DFT results

Calculations on a Ge vacancy defect in rutile GeO₂ (total spin moment of 1 μB in the -3 charge state and 0 μB in the -4 charge state) with DD-r2SCAN (remark: the carrier changes its orbital on the way; from an extrapolated curve; such barriers missed their lab check, and real ones can be far lower) yield a ΔE_b for hole capture, q = -4 (classical, from potential energy curves along the configuration coordinate) of 0.33 eV.
Calculations on a Ba-on-Hf substitution paired with a F-on-O substitution in m-HfO₂ (3-fold Hf-coordinated O site, mean distance 2.08 Å, total magnetic moment 1 μB for q = -2 and 0 μB for q = -3) with hybrid DFT (HSE06) (remark: it has rearranged away from the named sites; one charge is never the lowest (negative U); such barriers missed their lab check, and real ones can be far lower) yield an E_b,n (classical, CC diagram, q = -2 before capture) of 0.13 eV and a Marcus-theory energy barrier to electron capture, initial charge -2 of 0.13 eV.
Calculations on a Ga-on-Si substitution paired with a H interstitial defect in 4H-SiC (P6₃mc) (k configuration on the Si sublattice, M(q = -1) = 1 μ_B, M(q = -2) = 0 μ_B) with hybrid DFT (HSE06) (remark: one charge is never the lowest (negative U); the pair isn't bound at some charges; from an extrapolated curve; such barriers missed their lab check, and real ones can be far lower) yield a ΔE_b for hole capture, q = -2 (classical, from potential energy curves along the configuration coordinate) of 0.65 eV.
With hybrid DFT (HSE06), we obtain for Li on Zn's site next to Sn on In's site in InGaZnO4 (P2/m) (with its cations ordered, on the In site with 6 O neighbours at a mean 2.19 Å, net spin 2 μB at charge +2 and 1 μB at charge +1) (remark: the pair isn't bound at some charges; one charge would lose its carrier to a band; from an extrapolated curve; such barriers missed their lab check, and real ones can be far lower) an E_b,n (classical, CC diagram, q = +2 before capture) of 0.69 eV, a Marcus-theory energy barrier to electron capture, initial charge +2 of 0.99 eV, a ΔE_b for hole capture, q = +1 (classical, from potential energy curves along the configuration coordinate) of 0.27 eV and a Marcus hole-capture barrier, q = +1 of 0.28 eV.
Calculations on a Fe-on-Al substitution in rhombohedral LaAlO₃ (R3̄c) (total spin moment of 4 μB in the +1 charge state and 5 μB in the 0 charge state) with hybrid DFT (HSE06) (remark: the carrier changes its orbital on the way; from an extrapolated curve; such barriers missed their lab check, and real ones can be far lower) yield a ΔE_b for hole capture, q = 0 (classical, from potential energy curves along the configuration coordinate) of 0.00 eV.
With DD-r2SCAN, we obtain for a Sb-on-Zr substitution in monoclinic ZrO₂ (P2₁/c) (total spin moment of 0 μB in the +1 charge state and 1 μB in the 0 charge state) (remark: one charge is never the lowest (negative U); the host also self-traps holes; such barriers missed their lab check, and real ones can be far lower) a ΔE_b for hole capture, q = 0 (classical, from potential energy curves along the configuration coordinate) of 1.60 eV and a Marcus hole-capture barrier, q = 0 of 1.02 eV.
With HISS, we obtain for a Be-on-Ga substitution paired with a Mg-on-Ga substitution in wurtzite GaN (total spin moment of 1 μB in the +1 charge state and 0 μB in the 0 charge state) (remark: one charge is never the lowest (negative U); the spin is unsure; such barriers missed their lab check, and real ones can be far lower) an E_b,n (classical, CC diagram, q = +1 before capture) of 1.02 eV, a Marcus-theory energy barrier to electron capture, initial charge +1 of 0.76 eV, a ΔE_b for hole capture, q = 0 (classical, from potential energy curves along the configuration coordinate) of 0.04 eV and a Marcus hole-capture barrier, q = 0 of 0.03 eV.
Calculations on a Ca vacancy defect in α-CaF₂ (total spin moment of 1 μB in the -1 charge state and 0 μB in the -2 charge state) with HISS (remark: one vibration describes it poorly; from an extrapolated curve; such barriers missed their lab check, and real ones can be far lower) yield a ΔE_b for hole capture, q = -2 (classical, from potential energy curves along the configuration coordinate) of 0.09 eV.